Simulation summary

Y impurity in hexagonal B2Ti in P6/mmm (chemical potentials bounded by the elemental phases or spontaneous vacancy formation, competing compounds not considered) was studied in optB86b-vdW on r²SCAN geometries (remark: the same calculation in r2SCAN missed its lab check; may not be converged with the cell's size; this route is in doubt), where its Ti-rich equilibrium activation enthalpy of diffusion via V_Ti, with its most stable site as the zero of energy equals 11.13 eV and its equilibrium activation energy Q for diffusion via Ti vacancies in the B-rich limit, measured from its lowest-energy site equals 7.84 eV.
Within RPBE on r²SCAN geometries, Sb impurity in hexagonal Si3Ti5 in P6_3/mcm (chemical potentials bounded by the elemental phases or spontaneous vacancy formation, competing compounds not considered) (remark: the same calculation in r2SCAN missed its lab check; this route is in doubt) is found to have a Ti-rich equilibrium activation enthalpy of diffusion via V_Ti, with its most stable site as the zero of energy of 8.11 eV and an equilibrium activation energy Q for diffusion via Ti vacancies in the Si-rich limit, measured from its lowest-energy site of 4.09 eV.
Bi impurity in tetragonal NTi2 in P4_2/mnm (chemical potentials bounded by the elemental phases or spontaneous vacancy formation, competing compounds not considered) was studied in RPBE on r²SCAN geometries (remark: the same calculation in r2SCAN missed its lab check; this route is in doubt), where its Ti-rich equilibrium activation enthalpy of diffusion via V_Ti, with its most stable site as the zero of energy equals 3.78 eV and its equilibrium activation energy Q for diffusion via Ti vacancies in the N-rich limit, measured from its lowest-energy site equals 2.01 eV.
Within optB86b-vdW on r²SCAN geometries, Y impurity in cubic RuTi in Pm-3m (chemical potentials bounded by the elemental phases or spontaneous vacancy formation, competing compounds not considered) (remark: the same calculation in r2SCAN missed its lab check; this route is in doubt) is found to have an equilibrium activation energy Q for diffusion via Ti vacancies in the Ru-rich limit, measured from its lowest-energy site of 4.31 eV and a Ti-rich equilibrium activation enthalpy of diffusion via V_Ti, with its most stable site as the zero of energy of 5.84 eV.
Nb impurity in orthorhombic SiTi in Pnma (chemical potentials bounded by the elemental phases or spontaneous vacancy formation, competing compounds not considered) was studied in r²SCAN (remark: this method missed its lab check), where its Ti-rich equilibrium activation enthalpy of diffusion via V_Ti, with its most stable site as the zero of energy equals 7.23 eV and its equilibrium activation energy Q for diffusion via Ti vacancies in the Si-rich limit, measured from its lowest-energy site equals 5.62 eV.
Dissolved Os in TiSi2 in Cmcm (rich limits set by the pure elements or spontaneous vacancies, ignoring other compounds) was studied in optB86b-vdW on r²SCAN geometries (remark: the same calculation in r2SCAN missed its lab check; this route is in doubt), where its Ti-rich equilibrium activation enthalpy of diffusion via V_Ti, with its most stable site as the zero of energy equals 9.78 eV and its equilibrium activation energy Q for diffusion via Ti vacancies in the Si-rich limit, measured from its lowest-energy site equals 5.54 eV.